Calculated properties

Q: What does HSE06 give for monoclinic CuHg₂InSe₄ (Cm)?
A: The total magnetic moment per atom is 0.00 Bohr magnetons per atom.